Computed values

At the PBE level, orthorhombic Cs1 S1 Se1 Ti1 (space group Pmm2, #25) shows a magnetization M of 0.25 μB per atom. According to HSE06, NiAs-type CrSe (space group P63/mmc) (remark: not the ground state) has a magnetization M of 2.00 μB per atom. According to PBE, trigonal Co1 Fe3 Ni1 Pt1 (space group P3m1, #156) has a magnetization M of 1.72 μB per atom. At the optB86b-vdW level, hexagonal S4 Sb1 V1 (space group P63/mmc, #194) (in the SbVSe4 lattice) shows a magnetization M of 0.16 μB per atom. According to r2SCAN, orthorhombic O7 Sb1 V1 Y2 (space group Imma, #74) has a magnetization M of 0.00 μB per atom. According to PBE, monoclinic Cu1 O4 Zn3 (space group C2/m, #12) ((001) plane strained biaxially by -1.5%, remaining dimensions unchanged) has a magnetization M of 0.12 μB per atom. According to AM05, orthorhombic ordered Sr0.5Ca0.5RuO3 (space group Imm2, #44) (uniaxial strain ∥ [100]: +2%) has a magnetization M of 0.24 μB per atom. According to r2SCAN, rhombohedral silver chromium disulfide (space group R3m, #160) (uniaxial strain ∥ [0001]: -1%) has a magnetization M of 0.75 μB per atom. At the LAK level, hexagonal Co3 Cu3 Ni1 Zn1 (space group P-6m2, #187) shows a magnetization M of 0.78 μB per atom. According to LDA, hcp Ni (space group P63/mmc) (-1.6% uniaxial strain along [1-100]) has a magnetization M of 0.64 μB per atom. In experiments on unstrained Ni (Fm-3m), the saturation moment per atom is 0.604 μB (extrapolated to 0 K). According to optB88-vdW, monoclinic Pt1 S4 V1 (space group C2/m, #12) (in the VPtSe4 lattice) has a magnetization M of 0.19 μB per atom. At the PBEsol level, cubic Cr1 La2 Mn1 S6 (space group Fm-3m, #225) shows a magnetization M of 0.68 μB per atom. According to revPBE, face-centered cubic cobalt has a magnetization M of 1.70 μB per atom. Experimentally, it has a saturation moment per atom of 1.7 μB (close-packed cubic). At the PBE level, orthorhombic As3 Fe2 Mn3 Ru1 (space group Amm2, #38) (uniaxial strain ∥ [100]: +1.6%) shows a magnetization M of 1.39 μB per atom. According to PBE+U, monoclinic F6 Fe1 Li1 Na2 (space group P21/c, #14) has a magnetization M of 0.50 μB per atom. At the PBE+U level, rhombohedral Mn2 Na1 O8 Rh3 (space group R3m, #160) shows a magnetization M of 0.57 μB per atom. At the WC level, cubic Mn3Ga (space group Fm-3m) (spins ferromagnetic) shows a magnetization M of 0.81 μB per atom. When Mn3Ga (cubic D0_3, Fm-3m) is measured, the saturation moment per atom is 0.133 μB (film, 300 K, on V-buffered MgO, possible atomic disorder). At the PBEsol level, Ta4CrC5 (space group R-3m) (-1.5% biaxial strain in the (10-10) plane) (remark: doubtful) shows a magnetization M of 0.16 μB per atom. According to r2SCAN, CoCu (space group P-6m2) (+1% uniaxial strain along [11-20]) has a magnetization M of 0.91 μB per atom. According to vdW-DF-cx, orthorhombic Co2 Fe1 Mn1 Ni4 (space group Pmm2, #25) ([010], [001] shear strain component = +4.5%) has a magnetization M of 1.34 μB per atom. At the PBEsol level, cubic Cr1 O3 Pb1 (space group Pm-3m, #221) (in the PbVO3 lattice) shows a magnetization M of 0.40 μB per atom. According to PBE, cementite (iron carbide) (uniaxial strain ∥ [001]: +2%, transverse dimensions constant) has a magnetization M of 1.44 μB per atom. In experiments on unstrained Fe3C (cementite, Pnma), the saturation moment per atom is 1.2 μB (291 K, average per Fe atom at 18 C). At the r2SCAN level, monoclinic Co2 Cu3 K8 O10 (space group Cm, #8) shows a magnetization M of 0.30 μB per atom. According to PBE, Fe2RhNi (space group P4/mmm) (+1.5% uniaxial strain along [001], other dimensions held) has a magnetization M of 1.90 μB per atom. According to LAK, γ-HFeO2 (space group Cmcm, #63) (under 2.5 GPa) (remark: not the ground state) has a magnetization M of 1.25 μB per atom. According to WC, hexagonal Mo1 S4 V1 (space group P-6m2, #187) has a magnetization M of 0.12 μB per atom. According to mBJ, orthorhombic CCoTS (space group Fmm2, #42) (uniaxial strain ∥ [001]: +2%) has a magnetization M of 0.00 μB per atom. At the PBEsol level, monoclinic ordered Co2Si0.75Ge0.25 (space group Pm, #6) (spin-polarized, FM) shows a magnetization M of 0.15 μB per atom. According to PBE, Be4MnZn (space group F-43m) has a magnetization M of 0.45 μB per atom. At the PBEsol level, rutile-type manganese difluoride (+3.6% (001) biaxial strain) (remark: not the ground state) shows a magnetization M of 1.67 μB per atom. At the PBEsol level, monoclinic Co3 Pd1 (space group C2/m, #12) shows a magnetization M of 1.36 μB per atom. At the PBE level, KLaCrO4 (space group I4mm) (on the lattice of KLaMoO4) shows a magnetization M of 0.29 μB per atom.